| compound | symmetry | case | theory | remark | result |
|---|---|---|---|---|---|
| Ba₄O₃F₂ | C2/m, monoclinic | n-type conduction | HSE06 + spin-orbit coupling | - | Seebeck coefficient α for a doping density of 1e+18/cm³ at 600 K -588 μV K⁻¹; Seebeck coefficient α for a doping density of 1e+19/cm³ at 600 K -392 μV K⁻¹; Seebeck coefficient α for a doping density of 1e+20/cm³ at 600 K -210 μV K⁻¹; Seebeck coefficient α for a doping density of 1e+21/cm³ at 600 K -53 μV K⁻¹ |
| AgTaS₃ | Cmcm, orthorhombic | hole-type charge carriers | HSE06 + spin-orbit coupling | - | Seebeck coefficient α for a doping density of 1e+18/cm³ at 600 K 336 μV K⁻¹; Seebeck coefficient α for a doping density of 1e+19/cm³ at 600 K 310 μV K⁻¹; Seebeck coefficient α for a doping density of 1e+20/cm³ at 600 K 135 μV K⁻¹ |
| TiRhAs | F4̄3m, cubic | n-type conduction | r2SCAN + spin-orbit coupling | The undoped crystal's own electrons and holes change the coefficient by 10 μV/K or more up to 10¹⁸ per cm³ at 900 K, and the second set's often at heavier doping and lower temperature too. Those values hang on the gap, and on giving electrons and holes the same relaxation time. r2SCAN usually makes a gap too narrow. HSE06 gives these bands a gap of 1.59 eV | Seebeck coefficient α for a doping density of 1e+18/cm³ at 600 K -655 μV K⁻¹; Seebeck coefficient α for a doping density of 1e+19/cm³ at 600 K -458 μV K⁻¹; Seebeck coefficient α for a doping density of 1e+20/cm³ at 600 K -269 μV K⁻¹; Seebeck coefficient α for a doping density of 1e+21/cm³ at 600 K -138 μV K⁻¹ |
| YInO3 | P63cm | electrons | HSE06 + spin-orbit coupling | - | Seebeck coefficient α for a doping density of 1e+18/cm³ at 600 K -467 μV K⁻¹; Seebeck coefficient α for a doping density of 1e+19/cm³ at 600 K -272 μV K⁻¹; Seebeck coefficient α for a doping density of 1e+20/cm³ at 600 K -109 μV K⁻¹ |